Simulation summary

[r2SCAN meta-GGA] α-Al2O3 (R-3c), Cr on Al's site, charge -1, 4 unpaired electrons: displacement of Cr from the lattice site = 0.09 Å
[r2SCAN meta-GGA] zinc-blende BP (F-43m), Cr_{B} center, charge state -1: displacement of Cr from the lattice site = 0.01 Å